Formula; System; Functional; Remark; min. harmonic freq. in the band [cm-1]; Harmonic frequency ω of the band's highest-frequency mode [cm-1]; ω_harm for an E-field along the surface normal [cm-1]; Harmonic wavenumber for an electric field parallel to the surface [cm-1]
α-cristobalite SiO2(101) with 4.9 F per nm²; "band of the Si-F stretch of F bonded to Si (mixed with the motion of the slab's own bonds; 8 modes per cell), 1.6 nm² per periodic cell"; r²SCAN+rVV10; such values missed their lab check in r2SCAN+rVV10; 949; 991; 990; 953